{"compound": "α-cesium antimony chloride", "space_group": "P321", "system": "(11-20) biaxial strain, ε = -1.5%", "method": "BLYP", "hole effective mass mh* harmonically averaged over directions [m_e]": 0.958}